First-principles data

With r²SCAN, we obtain for P on O's site in alpha-quartz SiO2 (space group P3221) (charge -1) (remark: such values missed their lab check) an O 1s EB(defective) − EB(pristine), initial state only, single atom, 3rd highest value of 3 kinds of site at 3.0 Å from the defect centre of -1.28 eV, an oxygen 1s initial-state chemical shift in binding energy, referenced to the perfect lattice, for the atom with the 2nd highest value among 3 distinct kinds lying 3.0 Å from the centre of the defect of -1.15 eV, an initial-state O 1s ΔBE referenced to the defect-free host (1 atom, distance to defect center 3.0 Å, algebraic maximum over 3 nonequivalent sites at that distance) of -0.88 eV, an O 1s EB(defective) − EB(pristine), initial state only, single atom, 3rd highest value of 3 kinds of site at 3.1 Å from the defect centre of -1.23 eV, an oxygen 1s initial-state chemical shift in binding energy, referenced to the perfect lattice, for the atom with the 2nd highest value among 3 distinct kinds lying 3.1 Å from the centre of the defect of -0.98 eV and an average O 1s BE shift vs. the defect-free crystal in the initial-state approximation (2 atoms 3.1 Å from the defect centre, highest-valued of 3 groups at this distance) of -0.81 eV.